{"compound": "MgTiPd14", "space_group": "No. 123", "system": "neutral magnesium antisite on the palladium site (Mg_Pd) (site 2 of 5), 32-atom cell", "method": "r2SCAN", "mean outward shift of the defect site's first shell of neighbours [Å]": -0.003, "largest shift of a host atom [Å]": 0.013}
{"compound": "CsFeF4", "space_group": "No. 129", "system": "neutral cesium monovacancy (V_Cs) (site 1 of 2), 24-atom cell", "method": "r2SCAN", "remark": "not the ground state", "mean outward shift of the defect site's first shell of neighbours [Å]": 0.079, "largest shift of a host atom [Å]": 0.107}
{"compound": "KCN", "space_group": "Pmmn", "system": "(001) surface, 10.5 Å film", "method": "r2SCAN+rVV10", "ionization potential [eV]": 6.65}
{"compound": "Ca2CuFeO3Se(100) slab", "space_group": "No. 129", "system": "7.6 Å film", "method": "r2SCAN", "surface energy [J/m²]": 0.82}
{"compound": "MgSc2Br6", "space_group": "No. 12", "system": "ultrathin sheet, 3 layers", "method": "r2SCAN", "work function [eV]": 3.64}
{"compound": "K4SnO4", "space_group": "P-1", "system": "Na substituting for K (site 4 of 4), 1 in 16", "method": "r2SCAN+rVV10", "calculated widest gap near the Fermi level [eV]": 2.905, "calculated gap between filled and empty levels [eV]": 2.905}
{"compound": "Al2B3P4As", "space_group": "No. 160", "system": "antimony substitutional on phosphorus (Sb_P) (next to 3 B), 1 in 16", "method": "evGW0@PBEsol", "calculated widest gap near the Fermi level [eV]": 1.191, "calculated gap between filled and empty levels [eV]": 1.191}
{"compound": "Ag7Sn3", "space_group": "C2/m", "method": "PBEsol", "volume [Å³ per atom]": 18.7}
{"compound": "Nb8Mn(100) slab", "space_group": "No. 139", "system": "4.8 Å film", "method": "optPBE-vdW", "density of states within about 0.2 eV of the Fermi level [states/eV per atom]": 1.219}
{"compound": "Ga7PAs6", "space_group": "Cm", "system": "neutral As vacancy (site 2 of 6), 28-atom cell", "method": "r2SCAN", "calculated gap between filled and empty levels [eV]": 0.000}
{"compound": "MnSnSe4", "space_group": "No. 2", "method": "r2SCAN+rVV10", "lattice constant a [Å]": 3.724, "lattice constant b [Å]": 6.444, "lattice constant c [Å]": 6.921, "density [g/cm³]": 5.702, "mean distance to the nearest neighbour [Å]": 2.548, "mean distance from Mn to its 6 nearest neighbours [Å]": 2.527}
{"compound": "BaO6Cl2", "space_group": "No. 43", "system": "nitrogen substitutional on oxygen (N_O) (site 2 of 3), 1 in 24", "method": "r2SCAN", "substitution energy [eV]": 4.37}
{"compound": "Hf4CuZn", "space_group": "No. 123", "method": "r2SCAN", "lattice constant a [Å]": 3.176, "lattice constant c [Å]": 11.27}
{"compound": "RuIr5", "space_group": "Cmmm", "system": "(100) surface, 7.6 Å film", "method": "PBEsol", "density of states within about 0.2 eV of the Fermi level [states/eV per atom]": 1.372}
{"compound": "NbMoSn2S8", "space_group": "No. 25", "system": "neutral molybdenum antisite on the tin site (Mo_Sn) (site 1 of 2), 24-atom cell, from the pure elements", "method": "MS0", "remark": "doubtful: it includes the strain energy of another functional's geometry", "formation energy [eV]": -1.55}
{"compound": "NbVAl2", "space_group": "No. 123", "system": "neutral vanadium monovacancy (v_V), 32-atom cell, from the pure elements", "method": "PBEsol", "formation energy [eV]": 1.28}
{"compound": "BaGe3", "space_group": "No. 139", "system": "strontium substitutional on barium (Sr_Ba) (12-fold site), 1 in 8", "method": "r2SCAN", "substitution energy [eV]": 0.23}
{"compound": "HgZn2Se3", "space_group": "Cc", "method": "HSE06", "calculated smallest direct gap [eV]": 1.351}
{"compound": "Ba4SrCaO6", "space_group": "No. 12", "method": "HSE06", "remark": "doubtful: it includes the strain energy of another functional's geometry", "energy of mixing from Ba2SrO3 and Ba2CaO3 in the Immm structure [meV/atom]": 2.503}
{"compound": "Y2MnFe3Ge4", "space_group": "No. 21", "method": "PBEsol", "density of states within about 0.4 eV of the Fermi level [states/eV per atom]": 0.858, "spin polarisation near the Fermi level [%]": -38.29, "largest spin moment on one atom [μB]": 2.137, "energy of mixing from YMn2Ge2 and YFe2Ge2 in the I4/mmm structure [meV/atom]": 5.648}
{"compound": "TaIr2", "system": "(010) film, about 12 Å thick", "method": "r2SCAN", "work function [eV]": 5.08}
{"compound": "Hf3MoC4", "space_group": "No. 2", "system": "silicon substitutional on carbon (Si_C) (next to 5 Hf and 1 Mo), 1 in 16", "method": "MS-PBEl", "remark": "doubtful: it includes the strain energy of another functional's geometry", "substitution energy [eV]": 3.37}
{"compound": "Sr2RhPtN", "space_group": "P4/mmm", "system": "C substituting for N, 1 in 6", "method": "MS-PBEl", "density of states within about 0.4 eV of the Fermi level [states/eV per atom]": 0.425}
{"compound": "InAlPSb", "space_group": "Pmc21", "system": "neutral Sb-on-In antisite, 32-atom cell, from the pure elements", "method": "PET-MAD-S 1.6 (machine-learned potential)", "formation energy [eV]": 1.82}